orthorhombic PtY₃Si₃ (space group Imm2) was studied in r²SCAN, where its nearest neighbours (Pt–Si) equals 2.33 Å, its nearest neighbours (Si–Si) equals 2.45 Å and its nearest neighbours (Y–Si) equals 2.96 Å. tetragonal Zn₂Tl₃F₇ (space group I4/mmm) was studied in r²SCAN, where its nearest neighbours (Zn–F) equals 1.99 Å and its nearest neighbours (Tl–F) equals 2.91 Å. Within r²SCAN, monoclinic Au₂Ag₄Sr₃ (space group C2/m) is found to have a nearest neighbours (Ag–Ag) of 2.72 Å, a nearest neighbours (Ag–Au) of 2.75 Å, a nearest neighbours (Sr–Ag) of 3.34 Å and a nearest neighbours (Sr–Au) of 3.35 Å. Within r²SCAN, orthorhombic AgKRbF₄ (space group Cmcm) is found to have a nearest neighbours (Ag–F) of 2.14 Å, a nearest neighbours (K–F) of 2.62 Å and a nearest neighbours (Rb–F) of 2.67 Å. monoclinic Rb₂Nd(NO₃)₅·4H₂O (space group Cc) was studied in r²SCAN, where its nearest neighbours (H–O) equals 0.96 Å, its nearest neighbours (N–O) equals 1.22 Å, its nearest neighbours (Nd–O) equals 2.53 Å and its nearest neighbours (Rb–O) equals 2.84 Å. monoclinic AuAgMg₃ (space group C2/m) was studied in r²SCAN, where its nearest neighbours (Mg–Au) equals 2.75 Å and its nearest neighbours (Mg–Ag) equals 2.84 Å. Within r2SCAN+rVV10, AgCuBr6 (space group P-1) is found to have a nearest neighbours (Br–Br) of 2.30 Å, a nearest neighbours (Cu–Br) of 2.40 Å and a nearest neighbours (Ag–Br) of 2.57 Å. Within r²SCAN, tetragonal In₃Pt₄La₂Si (space group P4̄m2) is found to have a nearest neighbours (Pt–In) of 2.59 Å, a nearest neighbours (Pt–Si) of 2.59 Å and a nearest neighbours (La–In) of 3.45 Å. full-Heusler AlCrRu₂ (space group Fm3̄m) was studied in r²SCAN, where its nearest neighbours (Ru–Al) equals 2.57 Å and its nearest neighbours (Ru–Cr) equals 2.57 Å. Y2ScHfN4 (space group P2/m) was studied in r²SCAN, where its nearest neighbours (Hf–N) equals 2.26 Å, its nearest neighbours (Sc–N) equals 2.30 Å and its nearest neighbours (Y–N) equals 2.39 Å. C16H13BrO2 (space group P21) was studied in r2SCAN+rVV10, where its nearest neighbours (C–H) equals 1.08 Å, its nearest neighbours (C–O) equals 1.23 Å, its nearest neighbours (C–C) equals 1.35 Å and its nearest neighbours (C–Br) equals 1.91 Å. Within r2SCAN+rVV10, orthorhombic Sm₂Te₅ (space group Cmcm) is found to have a nearest neighbours (Te–Te) of 3.10 Å and a nearest neighbours (Sm–Te) of 3.20 Å.